Computed values

antiperovskite Cr₃PtN / HSE06 / near-Fermi-level density of states (DOS, window half-width ≈ 0.4 eV) 0.592 states/eV per atom / max. Γ phonon freq. (computed cell) 723.2 1/cm
Ca6Mg2Cu3Ag (I4mm) / PET-OMat-S (machine-learned potential) / mean atomic volume 25.9 Å³ per atom